Calculated properties

Formula, Symmetry, Method, Result
Mn2Rh6B, Fm-3m, r²SCAN, DOS within ~0.2 eV of E_F 0.955 states/eV per atom; electron spin polarization in an energy window around E_F 31.66 %; largest single-site spin moment (m_max) 4.149 μB
Ti3Co4Ge4, Immm, MACE-MPA-0 (machine-learned potential), formation energy per atom -0.50 eV/atom